wurtzite CoO(0001) with 5.7 bridging OH per nm² (a model of cobalt's native oxide), full inhibitor layer of aniline (bound by aniline + OH* → C6H6N* + H2O), 1.40 nm² cell, 3.6 molecules per nm²; r2SCAN+rVV10; mean d_N-Co at the adsorbate-surface interface: 2.02 Å; mean d_C-Co at the adsorbate-surface interface: 2.29 Å; Bader charge of the largest adsorbed moiety of a molecule, averaged over the molecules: -0.61 e; μ_cell(inhibited) − μ_cell(uninhibited), positive for the positive end outward: 0.05 e Å